Simulation summary

| Compound | Case | Method | Remark | Result |
|---|---|---|---|---|
| amorphous SiO2 surface with an OH density of 4.1 nm⁻² | reaction WF6 → WF5* + F* at a full inhibitor layer of bis(dimethylamino)dimethylsilane (bound by SiMe2(NMe2)2 + H* → SiC4H12N* + C2H7N; 2.1 per nm²), less one molecule per cell,, 1.45 nm² supercell, gas pressure 10 Pa | transition-state theory on HSE06-D3(BJ)//r2SCAN+rVV10 | not checked against measurements; one patch of a glass that a learned potential made; the reference layer relaxed to a lower form; the slab has a lower form; with estimated vibrations | log10 k_fwd (k_fwd in s⁻¹, adsorbed reactant) at 400 °C -3.1 |
| the gas-phase reaction Sn(vinyl)Cl3 → SnHCl3 + C2H2 | - | PBE0-D3(BJ) | - | absolute value of the TS imaginary frequency 1029 1/cm; R_TS(C-H) for bond breaking 1.647 Å; R_TS(Sn-C) for bond breaking 2.336 Å; Sn···H separation in the TS structure for the nascent bond 1.812 Å |
| [Ga(C2H8N2)2(H2O)2]3+ in water | octahedral, singlet, ligand bound by 4 amine N; ligand, in any protonation state: ethylenediamine | B3LYP-D4/C-PCM with 12 explicit outer waters | - | average Ga–N(amine) bond length 2.084 Å; average Ga–OH₂ bond length 2.040 Å; number of H-bonds donated by the solute to the outer waters 8; number of hydrogen bonds accepted from outer-sphere water molecules 1 |
| unsupported monoclinic θ-Al2O3(001) film (C2/m, 6 cation layers) | 2×1 slab supercell, top and bottom each binding 2 NH3 per 34 Å² cell, (hkl) in the 11.8 × 2.9 × 5.6 Å setting | r2SCAN+rVV10 | not checked against measurements | interlayer spacing between cation layers 1 and 2 (numbered from the surface, averaged over both faces) 2.607 Å; interlayer spacing between cation layers 2 and 3 (numbered from the surface, averaged over both faces) 2.840 Å; interlayer spacing between cation layers 3 and 4 (numbered from the surface, averaged over both faces) 2.607 Å |
| isolated slab with 8 metal-atom layers built from bulk ferroelectric Pca21 ZrO2 in the (101) orientation | polar axis: c, adsorbed H2O: 2 per face, cell area: 37 Å² | PBEsol on r2SCAN+rVV10 geometries | not checked against measurements; includes the effect of the field from its faces' net charge; it may have no barrier to the lower form; only metastable | surface excess energy per unit area relative to the parent crystal and gaseous H2O at 0 K, averaged over both sides 0.380 J m⁻²; energy with respect to the bulk monoclinic (P21/c) phase and isolated H2O at 0 K 162.3 meV per cation |
| atomic H adsorbed on bare Ru(10-10) | coverage 1.09 per nm² | r2SCAN+rVV10 | - | Q_Bader(adsorbate), net -0.28 e; adsorption-induced work function change 0.04 eV; adsorbate spin magnetic moment from Hirshfeld partitioning (absolute value) 0.00 μ_B |
| the reaction Co(tmeda)Cl2* + H* → Co(tmeda)Cl* + HCl* on Co/Si-terminated CoSi(100) | tmeda: tetramethylethylenediamine | RPBE//rev-vdW-DF2 | this method puts whole depositions too far uphill | surface reaction energy ΔE, each adsorbate in its own cell 0.96 eV |
| BMe3 adsorbed on bare Si(100), with buckled dimers (p(2×2)) | non-dissociative adsorption, θ = 0.85 nm⁻² | r2SCAN+rVV10 | at best metastable, as a reacted form is lower in r2SCAN+rVV10 | slab deformation energy 0.04 eV; distortion energy of the adsorbate, E_dist,ads 0.55 eV; interaction energy of the deformed adsorbate and surface -1.20 eV; nonlocal vdW term of the adsorption energy -0.29 eV |